Simulation summary

formula  space group  case  theory  remark  result
TiSe2  P63/mmc, hexagonal  at p = 2 GPa  PBE+D3(BJ)  -  enthalpy referenced to the octahedrally coordinated 1T polymorph 140.0 meV per atom
MnPtAs  F-43m  -  PBE  -  density of states N(E) averaged over approximately EF ± 0.2 eV 0.263 states/eV per atom; avg. Fermi velocity vF 6.443 10⁵ m/s; spin polarization near the Fermi level 90.18 %; largest atomic spin magnetic moment 3.669 Bohr magnetons
In2Al2As3Sb  Pm  -  PBEsol  -  transverse sound velocity vt of the polycrystalline aggregate 2.490 km/s; ΘD (elastic) 275.7 K
RbKPb2I6  P4/mmm, tetragonal  -  HSE06  -  theoretical minimum direct band gap 1.849 eV
NiAgCu2  I-4m2, tetragonal  uniaxially strained by +1.2% along [110]  r²SCAN  -  a-axis lattice constant 3.734 Å; unit cell dimension c 7.273 Å; calculated density 9.619 g cm⁻³; average distance from each atom to its closest neighbor 2.606 Å; d_min(Cu–first shell) 2.606 Å; maximum first-shell bond length around copper 2.654 Å
Mg5ZnO6  P31m, trigonal  ε_biax = +3% in the (10-10) plane  PBEsol  -  energy relative to the unstrained structure 11.40 meV per atom; mean biaxial stress (tension positive) 5.475 GPa
rock-salt SnSb  Fm-3m, cubic  -  WC  doubtful: the k-mesh, or the interpolation on it, may be too coarse  density of states N(E) averaged over approximately EF ± 0.2 eV 0.482 states/eV per atom; avg. Fermi velocity vF 13.03 10⁵ m/s
Eu2GaAl3  R-3m, rhombohedral  ε_biax = -0.75% in the (0001) plane  PBEsol  -  V/N 20.4 A^3/atom